Computed values

DFT (LDA) predicts that HfPt2Se4Te2 [Cm] (+2% biaxial strain in the (001) plane) has a N(E) within ~0.2 eV of E_F of 0.218 states/eV per atom.
DFT (LDA) predicts that Ga3Ir2Fe [P4/mmm, #123] (lattice parameters set to FeCo2Ga3 values) has a N(E) within ~0.2 eV of E_F of 0.290 states/eV per atom.
HSE12s gives Sc6Mg2O [Fm-3m, #225] (biaxially strained by -4.5% in the (110) plane) a N(E) within ~0.2 eV of E_F of 0.741 states/eV per atom, a strain energy per atom of 44.27 meV atom⁻¹ and a mean in-plane normal stress in the tension-positive convention of -7.944 GPa.
vdW-DF2 predicts that MnCd3S3Se [P4/mmm, #123] (remark: not the ground state) has a N(E) within ~0.2 eV of E_F of 0.093 states/eV per atom, a spin polarization ratio near the Fermi energy of 69.26 % and a maximum local spin moment of 4.679 μ_B.
OFR2 gives Hg4SiGe3 [Pmm2, #25] a N(E) within ~0.2 eV of E_F of 0.502 states/eV per atom.
MVS predicts that Zn3Ge [P6_3/mmc, #194] (lattice parameters set to Cu3Ge values) has a N(E) within ~0.2 eV of E_F of 0.316 states/eV per atom.
DFT (r2SCAN) predicts that WSi [P2_13, #198] has a N(E) within ~0.2 eV of E_F of 0.537 states/eV per atom.
DFT-PBEsol predicts that Mn2Fe3Pd2Ni3 [P4/mmm] has a N(E) within ~0.2 eV of E_F of 0.811 states/eV per atom, a spin polarization ratio near the Fermi energy of -45.84 % and a maximum local spin moment of 3.398 μ_B.
DFT-PBEsol gives Al3Pt2 [P6_3/mmc, #194] (under 6 GPa) a N(E) within ~0.2 eV of E_F of 0.395 states/eV per atom.
DFT-PBEsol predicts that PdFe3 [Pmmn, #59] has a N(E) within ~0.2 eV of E_F of 1.055 states/eV per atom, a spin polarization ratio near the Fermi energy of -64.52 % and a maximum local spin moment of 2.669 μ_B.
DFT-PBEsol predicts that Co4PdSi5 [P4/m] has a N(E) within ~0.2 eV of E_F of 0.595 states/eV per atom, a spin polarization ratio near the Fermi energy of -0.57 % and a maximum local spin moment of 0.244 μ_B.
DFT (r2SCAN) gives MgSn2Pb2Se5 [R3m, #160] (lattice parameters set to Pb2Sn2MgS5 values) a N(E) within ~0.2 eV of E_F of 0.030 states/eV per atom.
WC predicts that HfNbCSn [P-3m1, #164] has a N(E) within ~0.2 eV of E_F of 0.357 states/eV per atom.
DFT (r2SCAN) predicts that RuNb2 [P-3m1, #164] has a N(E) within ~0.2 eV of E_F of 0.425 states/eV per atom.
GFN1-xTB (tight binding) predicts that 2H-niobium diselenide (remark: doubtful: a label or description may not fit the structure that was computed) has a N(E) within ~0.2 eV of E_F of 1.511 states/eV per atom and an E − E_1T of 20.40 meV atom⁻¹.
DFT (LDA) gives TaWCN [P3m1] a N(E) within ~0.2 eV of E_F of 0.390 states/eV per atom.
hybrid DFT (HSE06) gives In3Sc4Se [Cmmm, #65] a N(E) within ~0.2 eV of E_F of 0.524 states/eV per atom.
HSE12s predicts that CaTaN2 [I41/amd] has a N(E) within ~0.2 eV of E_F of 0.263 states/eV per atom.
WC gives EuGe2-type barium disilicide (+1.5% biaxial strain parallel to (11-20), zero out-of-plane strain) a N(E) within ~0.2 eV of E_F of 0.260 states/eV per atom and a Fermi-surface average of v_F of 5.866 10⁵ m/s.
DFT-PBEsol gives Al2Rh3Pt3 [Pmmm, #47] a N(E) within ~0.2 eV of E_F of 0.715 states/eV per atom.
DFT (r2SCAN) gives Ni4SnSb [P4mm] (+4.5% shear strain between [001] and [110]) a N(E) within ~0.2 eV of E_F of 0.672 states/eV per atom, a strain energy per atom of 3.846 meV atom⁻¹ and a shear stress component of 1.806 GPa.
MGGAC gives IrW [Cmmm, #65] (under +4.5% shear between [001] and [100]) a N(E) within ~0.2 eV of E_F of 0.714 states/eV per atom and a Fermi-surface average of v_F of 3.999 10⁵ m/s.
rSCAN predicts that Al2In [P-3m1, #164] (biaxially strained by -3% in the (0001) plane) has a N(E) within ~0.2 eV of E_F of 0.382 states/eV per atom and a Fermi-surface average of v_F of 13.47 10⁵ m/s.
GAM gives RuAg6Pd2 [Immm] (on the lattice of RuPd2Pt6) (remark: doubtful) a N(E) within ~0.2 eV of E_F of 0.736 states/eV per atom and a maximum local spin moment of 1.789 μ_B.